{"formula": "orthorhombic Ba3Ta2O5N2", "sg": "Cmc2_1, No. 36", "case": "gap: own, wavelength: 589, thickness: 500", "xc": "r²SCAN with independent particles and r²SCANh's gap, at 589 nm", "refractive index n at 589 nm (below the direct band gap)": 2.44, "birefringence at 589 nm (if below the direct band gap)": 0.360}
{"formula": "NaCaPbInSe4", "sg": "C2/c", "case": "(111) surface", "xc": "r2SCAN meta-GGA", "surface energy γ [J/m^2]": 0.28}
{"formula": "hexagonal LuScVMoC4", "sg": "P-6m2, No. 187", "xc": "DFT (PBEsol)", "volume per atom [Å³ per atom]": 11.0}
{"formula": "rhombohedral intermetallic CaAl3", "sg": "R-3m, No. 166", "xc": "DFT (PBEsol)", "ω_ln [meV]": 19.1, "clean-limit London penetration depth [nm]": 56, "clean-limit coherence length [nm]": 520, "superconducting gap variation over the Fermi surface [%]": 39, "λ × mean-squared phonon energy [meV²]": 264}
{"formula": "monoclinic Ca2(O2)F2", "sg": "C2/m, No. 12", "xc": "the Bethe-Salpeter equation for an X-ray absorption spectrum (on r²SCAN's bands)", "Bethe–Salpeter O 1s photoabsorption cross section at the lowest-energy peak [Mb]": 5.50}
{"formula": "orthorhombic Al4As2S3", "sg": "Pca2_1, No. 29", "xc": "r²SCAN+rVV10", "volume per atom [Å³ per atom]": 22.4}
{"formula": "triclinic mercury indium telluride HgIn6Te4", "sg": "P-1, No. 2", "xc": "r²SCAN+rVV10", "ΔE_f [eV atom⁻¹]": -0.23}
{"formula": "rhombohedral platinum telluride Pt3Te2", "sg": "R-3m, No. 166", "xc": "r²SCAN+D4", "volume per atom [Å³ per atom]": 22.0}
{"formula": "tetragonal intermetallic Ba4PtBi2", "sg": "I-42d, No. 122", "xc": "r²SCAN+rVV10", "shear modulus G [GPa]": 13, "elastic modulus (E) [GPa]": 35}
{"formula": "tetragonal Sc4Ge2O4Te", "sg": "I4/mmm, No. 139", "xc": "r2SCAN meta-GGA", "magnetic moment per atom [μB/atom]": 0.00}
{"formula": "rhombohedral barium lutetium oxide Ba3Lu4O9", "sg": "R3, No. 146", "case": "temperature: 300, mass of: Lu, mass: 98.0", "xc": "Boltzmann equation in PET-MAD, on a structure that the potential relaxed and DFT didn't, with Lu's mass set to 98", "relative coherence contribution to the lattice thermal conductivity at 300 K (BTE, machine-learned potential, mass of one element modified) [%]": 32.80, "MLP-BTE ratio of four-phonon to total scattering for heat-conducting modes at T = 300 K, with the mass of one atomic species altered [%]": 6.6, "mean free path above which phonons carry half of the heat at 300 K (Boltzmann transport equation, machine-learned potential, altered mass for one element) [nm]": 9.3, "a-axis lattice thermal conductivity at 300 K (BTE, machine-learned potential, atomic mass of one element modified) [W m-1 K-1]": 1.41, "lattice thermal conductivity along the b axis at 300 K from the Boltzmann transport equation using a machine-learning potential with the atomic mass of one element changed [W m-1 K-1]": 1.41, "c-axis κ_L at 300 K (MLIP, phonon BTE, one element's mass modified) [W m-1 K-1]": 1.66}
{"formula": "PbGe3O8", "sg": "Cmmm", "case": "(221) surface", "xc": "r2SCAN meta-GGA", "surface energy γ [J/m^2]": 0.90}
{"formula": "hexagonal intermetallic Cs8AuTl6In5", "sg": "P6_3/m, No. 176", "xc": "r²SCAN+rVV10", "ΔE_f [eV atom⁻¹]": -0.28}
{"formula": "tetragonal scandium tantalate (ScTaO4)", "sg": "I-4m2, No. 119", "xc": "DD-RSH-CAM with spin-orbit coupling", "calculated excess of the smallest direct bandgap over the fundamental bandgap at the DD-RSH-CAM level [eV]": 0.27}
{"formula": "monoclinic RbSbO2", "sg": "C2/c, No. 15", "xc": "r²SCAN+rVV10", "shear modulus G [GPa]": 16.9, "elastic modulus (E) [GPa]": 42.9}
{"formula": "cubic yttrium oxyfluoride", "sg": "F-43m, No. 216", "xc": "r2SCAN meta-GGA", "mass density [g cm⁻³]": 5.28, "atomisation energy per atom [eV atom⁻¹]": 6.78, "experiment": "YOF (phase not stated): density 5.18 g/cm³"}
{"formula": "orthorhombic zinc germanium nitride (210) surface", "xc": "r2SCAN meta-GGA", "remark": "may be polar", "surface energy γ [J/m^2]": 1.97}
{"formula": "tetragonal intermetallic MnFeNi6", "sg": "P4/mmm, No. 123", "xc": "DFT (PBEsol)", "average transport spin polarization P (phonon scattering only) [%]": 84, "phonon-limited current spin polarization P, maximized over direction [%]": 85, "absolute value of the average spin polarisation of the phonon-limited current [%]": 84, "ρ_el-ph (T = 300 K, lowest-resistivity direction) [uOhm cm]": 2.98}
{"formula": "orthorhombic aluminum rhenium oxide Al2Re2O9", "sg": "Cmc2_1, No. 36", "xc": "r2SCAN meta-GGA", "volume per atom [Å³ per atom]": 13.1}
{"formula": "rhombohedral samarium osmium oxide Sm6OsO12", "sg": "R-3, No. 148", "xc": "HSE06 hybrid DFT", "maximum phonon frequency ω_max at Γ (HSE06, no NAC) [cm^-1]": 752, "IR intensity of the strongest mode (HSE06) [km/mol per formula unit]": 6224, "volume-normalised total infrared band strength at the HSE06 level [km/mol per Å³]": 71.26, "HSE06 intensity of the strongest IR band as a share of the total IR intensity [%]": 32, "position of the strongest IR peak (HSE06) [cm^-1]": 330}
{"formula": "eta-W6Fe6C", "xc": "r2SCAN meta-GGA", "ΔE_f [eV atom⁻¹]": 0.05}
{"formula": "orthorhombic calcium platinum oxide CaPt3O6", "sg": "Cmmm, No. 65", "xc": "HSE06 hybrid DFT", "calculated E_g^dir [eV]": 1.11}
{"formula": "tetragonal cobalt arsenide Co8As", "sg": "I4/mmm, No. 139", "xc": "r2SCAN meta-GGA", "ΔE_f [eV atom⁻¹]": 0.06}
{"formula": "Bi2O2ICl2", "sg": "P-1", "case": "(100) surface", "xc": "r²SCAN+rVV10", "surface energy γ [J/m^2]": 0.50}
{"formula": "As2SeS2", "sg": "P21/c", "xc": "r²SCAN+rVV10", "maximum directional lattice thermal conductivity at 300 K from the Boltzmann transport equation with r2SCAN [W m-1 K-1]": 2.31}
{"formula": "MnAg2", "sg": "P4/nmm", "xc": "r²SCAN+DMFT at 600 K with a fixed double counting, paramagnetic, with an assumed rate for phonons", "dc resistivity ρ at T = 600 K (DMFT) [uOhm cm]": 70, "thermopower at 600 K from DMFT [μV K⁻¹]": 11}
{"formula": "orthorhombic tantalum niobium carbide TaNb3C4", "sg": "Cmmm, No. 65", "xc": "r2SCAN meta-GGA", "shear modulus G [GPa]": 219, "elastic modulus (E) [GPa]": 535}
{"formula": "O3-lithium cobalt oxide (10-17) surface", "case": "ISPIN = 1", "xc": "r²SCAN+U", "surface energy γ [J/m^2]": 1.48}
{"formula": "triclinic In6Se2S5", "sg": "P-1, No. 2", "xc": "r2SCAN meta-GGA", "volume per atom [Å³ per atom]": 23.3}
{"formula": "trigonal indium oxide In5O2", "sg": "P-3m1, No. 164", "xc": "r2SCAN meta-GGA", "electronic density of states at the Fermi level N(E_F) [per eV per atom]": 0.32}
{"formula": "rhombohedral AuGeP", "sg": "R3m, No. 160", "xc": "r2SCAN meta-GGA", "volume per atom [Å³ per atom]": 21.8}
{"formula": "tetragonal intermetallic Ti3W2Zn", "sg": "P4/mmm, No. 123", "xc": "r2SCAN meta-GGA", "volume per atom [Å³ per atom]": 15.8}